DFT results

Compound & Space group & System & Theory & Result \\
\hline
sulvanite-type copper vanadium telluride & - & - & PBEsol & lowest optical phonon at the zone centre (negative if imaginary) 61.37 cm⁻¹; mean lattice thermal conductivity at 300 K 6.150 W/(m K); mean lattice thermal conductivity at 300 K with a single isotope of each element 6.276 W/(m K) \\
Bi2Te2O7 & C2/m & -2% uniaxial strain along [100] & r2SCAN & lowest optical phonon at the zone centre (negative if imaginary) -65.47 cm⁻¹; mean electronic relative permittivity 4.669; long-wavelength refractive index (mean over directions) 2.161 \\
AgHS & Aem2, no. 39 & - & PET-OMat-S+D3(BJ) (machine-learned potential) & lowest optical phonon at the zone centre (negative if imaginary) 41.11 cm⁻¹ \\
niobium diphosphide & C2/m, no. 12 & under biaxial strain of -0.5% in the (001) plane & PBEsol & lowest optical phonon at the zone centre (negative if imaginary) 166.4 cm⁻¹ \\
AgTeF$_6$ & Fm$\bar{3}$m, no. 225 & - & HISS & lowest optical phonon at the zone centre (negative if imaginary) 35.01 cm⁻¹ \\
Ba2H3I & P-3m1 & - & r2SCAN & lowest optical phonon at the zone centre (negative if imaginary) 65.10 cm⁻¹; mean electronic relative permittivity 4.163; long-wavelength refractive index (mean over directions) 2.040; birefringence (extraordinary less ordinary index) -0.047 \\
TaW$_3$ & Immm, no. 71 & under biaxial strain of -2% in the (001) plane & PBEsol & lowest optical phonon at the zone centre (negative if imaginary) 138.4 cm⁻¹ \\
Al$_7$P$_2$As$_3$Sb$_2$ & R3m, no. 160 & - & PBEsol & lowest optical phonon at the zone centre (negative if imaginary) 35.01 cm⁻¹ \\